Calculated properties

| Formula | Symmetry | System | Method | Remark | Result |
|---|---|---|---|---|---|
| adsorbed CH2CHC on Si-terminated tetragonal MoSi2(112) | - | - | optB88-vdW//rev-vdW-DF2 | the same calculation in rev-vdW-DF2 missed its lab check | ΔEf [CH4(g)/H2(g) reference] 2.56 eV |
| fivefold-coordinated site on GaF3(01-12) | - | reaction GaI* + 2 F* → Ga vacancy + GaF2I(g) at a top Ga atom (originally bonded to 5 F), 2.01 nm² cell | rev-vdW-DF2//r²SCAN+rVV10 | not checked against measurements; a state may be metastable | etch product desorption energy 3.50 eV |
| Si4O5N2/Si(001) | - | Si atom (bonded to 2 O at 1.63 to 1.65 Å and 2 Si at 2.39 to 2.50 Å; 2.7 Å from the defect's centre; 0.5 Å into the Si from the interface) at interstitial H (charge -1; 0.7 Å into the Si from the interface) in a stack | PBEsol ΔSCF on HSE06 geometries | atoms' shifts narrowly missed their lab check; one small model of the interface; the frozen core made Si's shifts 12% too large in test molecules | Si 2p core-level shift relative to the same atom in the defect-free structure -0.64 eV; initial-state contribution to the Si 2p core-level shift relative to the same atom without the defect -0.55 eV; final-state contribution to the Si 2p core-level shift relative to the same atom without the defect -0.09 eV |
| a-In-Zn-O (cation ratio In:Zn = 1:5) | - | Zn atom (bonded to 4 O at 1.92 to 2.10 Å), defect-free, quenched sample 1 | DFT (r2SCAN) | such values missed their lab check; a learned potential made the glass | ⁶⁷Zn quadrupolar coupling constant C_Q 18.7 MHz; electric-field-gradient (EFG) asymmetry η 0.41 |
| the gas-phase ion-pair formation e⁻ + GeMe(SiH3) → Ge(SiH3)⁺ + CH3⁻ + e⁻ | - | - | ωB97M-V//ωB97X-D3(BJ) | not checked against measurements | thermochemical threshold at 0 K 10.04 eV |
| face-centered cubic Ir | - | Sn–vacancy pair moving on the Ir sublattice, path: the lowest for long-range travel | DFT (PBEsol) | - | migration energy 3.04 eV |
| freestanding ZrO2 membrane with (110) faces and 8 cation layers, derived from the polar oIII polymorph (Pca2_1) | - | polar axis c, in-plane lattice relaxed, with areas as cut, bare | one-shot HSE06 on r²SCAN+rVV10 orbitals and geometries | not checked against measurements; the k-mesh can miss a band edge | electron affinity E_vac − EC (bulk EC, avg. of both faces) 1.31 eV |
| the aqueous cleavage of the Si-H bond of Si(SiH3)(CH3)(OH)-H (a cluster model of silicon with carbon) by F⁻ | - | 3 further explicit waters, etchant at 1 mol/L, associative path | LC-ωPBE-D3(BJ)/SMD//B3LYP-D4 | this method missed its lab check | Gibbs free energy barrier at 25 °C (largest rise from the reactants or any preceding minimum) 94.3 kJ mol⁻¹; log10(k_Eyring/s⁻¹) per bond at 25 °C with 1 mol/L etchant -3.7 |
| Si | Fd-3m | ordered alloy with Be on 1 of 16 Si sites, neutral Si15Be cell of symmetry F-43m, in shear on (111) along [11-2], other stresses relaxed | RPBE | - | true shear stress at a shear strain of 36.8% 7.07 GPa; true shear stress at a shear strain of 38.5% 6.87 GPa |
| IrSi | Pnma | N migration by the interstitial mechanism, in the fastest direction, along [010], under 1 bar of N2, as if the solution stayed dilute and no compound formed | r²SCAN+rVV10 + harmonic transition-state theory on rescaled r²SCAN geometries and vibrations | not checked against measurements; reaching this path from the most stable site may cost more | log₁₀ of the permeability Φ (atoms m⁻¹ s⁻¹) at 100 °C -21.6; log₁₀ of the permeability Φ (atoms m⁻¹ s⁻¹) at 400 °C -4.1; log₁₀ of the permeability Φ (atoms m⁻¹ s⁻¹) at 800 °C 4.0 |
| AlF adlayer on the Al/Co-terminated CoAl(110) surface | - | 0.91 nm² cell | RPBE//rev-vdW-DF2 | not checked against measurements; lies above a mixture of thinner and denser layers in rev-vdW-DF2; the program warned about an electronic state | coverage-averaged adsorption energy at 4.4/nm², per adsorbate, negative when stable -2.49 eV |
| non-crystalline In–Ga–Zn oxide with [In]:[Ga]:[Zn] = 2:1:2 | - | O atom (bonded to 1 In, 1 Ga and 2 Zn at 1.87 to 2.21 Å), defect-free, quenched sample 2 | LAK on r²SCAN geometries | such values missed their lab check; a learned potential made the glass | ¹⁷O NMR quadrupolar coupling parameter C_Q 2.56 MHz |
| short-circuited WSi2/o-Hf0.5Zr0.5O2/WSi2 heterostructure (polar Pca2_1 phase, Si-terminated electrodes, all layers (001)-oriented) | - | 8 cation planes thick, ordered alloy, tetragonal WSi2 strained to fit the film, abrupt single-domain model, polarization counted from cubic fluorite, at the interface that the polarization points toward | r²SCAN+rVV10 | not checked against measurements; the film reconstructed here | interfacial separation (outermost film cations to first electrode plane) 2.31 Å; buckling of the first electrode layer 0.05 Å; areal Bader charge density of the nearer half of the electrode -0.24 e/nm²; avg. Bader charge, outermost film O -1.41 e; Δz_max of the film's O beyond its outermost cations 0.64 Å |
| Ga in place of one Mo atom in the top plane of the Mo(100) surface | - | - | rev-vdW-DF2 | this method missed its lab check on pure metals; reference state: run without spin, though it may be magnetic | impurity segregation energy, E(this site) − E(same site type 4.6 Å deep) -2.00 eV |
| an isolated pair of neutral C and Mo atoms | - | lowest electronic state found | scalar-relativistic r²SCAN | - | energy of the highest occupied orbital at an internuclear distance of 0.4 Å -2.89 eV; energy of the highest occupied orbital at an internuclear distance of 0.45 Å -2.65 eV; energy of the highest occupied orbital at an internuclear distance of 0.5 Å -2.45 eV; energy of the highest occupied orbital at an internuclear distance of 0.6 Å -2.21 eV; energy of the highest occupied orbital at an internuclear distance of 0.7 Å -3.43 eV; energy of the highest occupied orbital at an internuclear distance of 0.8 Å -2.38 eV |
| EtI adsorbed on amorphous SiO2 with 4.1 Si-CH3 per nm² | - | coverage 0.69 per nm², intact | HSE06-D3//r²SCAN+rVV10 | not checked against measurements; one small patch, and a learned potential made the glass | electronic adsorption energy ΔE_ads, exothermic negative -0.66 eV |
| 4H-SiC | P63mc | Ge on C's site, 4H polytype, hexagonal (h) C site, charge +1, 1 unpaired electron, no free-carrier scattering, 1e20 defects/cm³, 300 K, relaxation-time approximation | r²SCAN + T-matrix and Boltzmann transport | this method missed its lab check on dopants that give free carriers; the defect's scattering is probably a little low; leaves out scattering by the defect's spin or reorientation; rough, as its electronic state depends on the k-points | frequency at which the cumulative κL reaches 50% of its total 2.4 THz; mean free path below which phonons carry 50% of the heat 1700 nm |
| gaseous WF3(NH2)⁻ | - | anion of: amidotrifluorotungsten | ωB97M-V//ωB97X-D3(BJ) | - | multiplicity of the electronic ground state 2 |
| c-In2O3 | - | Bi_In center, charge 0, on the In site with 6 O at 2.13 to 2.23 Å, atom: O with 3 In at 2.13 to 2.23 Å and 1 Bi at 2.33 Å, 2.3 Å from the defect | HSE06 ΔSCF on r²SCAN geometries | such values missed their lab check | ΔBE(O 1s) vs. defect-free bulk -0.13 eV |
| bare (10-10) facet of AlN | - | etch step *NH2 + *NH → *N + NH3(g) (NH3 forming from NH2 and a neighbouring NH; once the site has reacted with 3 HF), 0.93 nm² cell | rev-vdW-DF2//r²SCAN+rVV10 | not checked against measurements; a better way to the gas may need less; the initial surface may have a lower form | max_(i<j) (Ej − Ei) along the reaction path, including desorption 4.52 eV |
| the gas-phase reaction Hf(OMe)4(NH3) → Hf(OMe)4 + NH3 | - | - | ωB97M(2)//PBE0-D3(BJ) | not checked against measurements | BDE at 298 K 60.0 kJ mol⁻¹ |
| substitutional C at the Rh site 0.2 Å below the Al/Rh-terminated RhAl(110) surface | - | C relaxes off the site | BEEF-vdW on rescaled rev-vdW-DF2 geometries | the same calculation in rev-vdW-DF2 missed its lab check on pure metals | reaction energy for C substitution on the Rh site, consuming CH4(g) and producing 2 H2(g) and Rh(s) 5.33 eV; impurity segregation energy, E(this site) − E(same site type 4.3 Å deep) -1.34 eV |
| Si0.5Ge0.5(100)-(2×1), with one H on each dimer atom | - | etch step (*Ge)(*GeH)(*Si)SiH + Cl2(g) → (*Ge)(*Si)SiHCl + *GeHCl (Cl2 breaking the Si-Ge dimer bond), at a site where one Si atom starts bonded to H at 1.49, Si at 2.36, Ge at 2.40, Ge at 2.45 Å, 1.22 nm² cell | r²SCAN+rVV10 | not checked against measurements; one random arrangement of the alloy | binding energy of the reactant on the surface before reaction (negative if bound) -0.25 eV; E(product) − E(separated reactants) -3.28 eV |
| a rearranged form of amorphous Si3N4 with NH2 and NH, after adsorbing 3.4 HF per nm² | - | 1.16 nm² cell | r²SCAN+rVV10 | a rebuilt layer, which a real surface needn't reach; from a provisional projection; one patch of a glass that a learned potential made | average ICOHP of the intact N–Si back bonds before surface modification (lifted surface N bonded to 1 added H) -7.52 eV; ⟨ICOHP⟩ of intact N–Si back bonds after modification (lifted surface N carrying 1 added H) -8.54 eV |
| metal-insulator-metal stack (amorphous HfO2, TiN(001) electrodes, O excess of 5.2 atoms/nm²) | - | added N atom (bonded to 1 Ti at 1.74 Å and 2 Hf at 2.14 to 2.75 Å; 2.1 Å into the amorphous HfO2 from the electrode's outer plane) at N on O's site (2.1 Å into the amorphous HfO2 from the electrode's outer plane) in a stack | DFT (r2SCAN) | one small model of the interface; the stack has a lower, rebuilt form | ground-state net Bader charge on the nitrogen atom -1.41 e; electron gain on the core-hole atom in bands within about 1 eV of the Fermi level 0.00 |
| zinc-blende GaAs | F-43m | vacancy of Ga next to interstitial H, charge 0, spin 1, about Cs symmetry | hybrid DFT (HSE06) | the ground state is unsure | total arsenic spin population 1.69 electrons; total gallium spin population 0.27 electrons; total hydrogen spin population 0.04 electrons |
| antipolar o-Hf0.5Zr0.5O2 (Pbca) with 3.12% Ba cation substitution compensated by 1.56% vacancies on the O sublattice | - | stress-free, one quasi-random Zr16Hf15BaO63 cell | DFT (r2SCAN) | not checked against measurements | energy referenced to the polar Pca21 structure -14.5 meV per formula unit |
| Si–O scission (cluster: Si(CH3)(OH)2-OSiH3, model for: low-k OSG, etchant: H2SO4, solvent: water) | - | 3 further explicit waters, etchant at 1 mol/L, its parts already together, associative path | ωB97M-V/C-PCM//B3LYP-D4 | this method missed its lab check | Gibbs free energy barrier at 25 °C (largest rise from the reactants or any preceding minimum) 70.6 kJ mol⁻¹; log₁₀(k_TST/s⁻¹) per bond (25 °C, [preassociated etchant] = 1 M) 0.4 |
| InGaZnO4 (R3m) with Nb on 11.1% of the In sites (1.4×10²¹ cm⁻³) | - | crystal with Ga and Zn in separate layers, periodic array of neutral dopants, at the undoped r2SCAN lattice, site symmetry m, no spin-orbit coupling | HSE06 on r²SCAN geometries | not checked against measurements; another form is close in energy, and other methods may prefer it | penetration of the Fermi level into the rigid conduction band of the undoped host filled with as many electrons 1.329 eV; N(EF) of the undoped host with rigid bands filled to the same electron concentration 2e+21 per eV per cm³ |
| HfO2 (Pca2₁) doped with Ti at 6.25% of the cation sublattice | - | clamped to the polar phase's (111) plane at +1% biaxial strain, in its own lowest orientation, one quasi-random Hf30Ti2O64 cell | DFT (r2SCAN) | not checked against measurements | relative energy with respect to the ferroelectric Pca2_1 film 0.0 meV per formula unit |
| Ta | Im-3m | (3 2 -1) surface, unreconstructed, vicinal to (110) | DFT (PBEsol) | not checked against measurements | vacuum work function 4.23 eV |
| monoclinic InGaZnO4 (indium gallium zinc oxide) | P2/m, #10 | nearest-neighbor W_In–V_Ga pair, Ga and Zn ordered in rows, charge +2, spin 1, on the In site with 6 O at a mean 2.19 Å, about C1 symmetry, nucleus: In with 6 O at 2.11 to 2.29 Å, 4.99 Å from the atom with the most spin | hybrid DFT (HSE06) | the isotropic part lacks core polarization | ¹¹⁵In isotropic hyperfine constant -5.28 MHz; axial hyperfine parameter b for indium-115 (with A∥ = a + 2b) 0.11 MHz |